Simulation summary

HSE06-D3(BJ)//r2SCAN+rVV10 with a CCSD(T) cluster correction gives the reaction NH3(g) → NH2* + H* (dissociative adsorption) at the two atoms of one dimer (bare Si and bare Si) on otherwise H-passivated Si(001)-2×1 surface (2.36 nm² surface cell) (remark: not checked against measurements) an E_ads of the unreacted molecule (negative = bound) of -1.35 eV and an E_rxn (product vs. separated reactants) of -2.39 eV.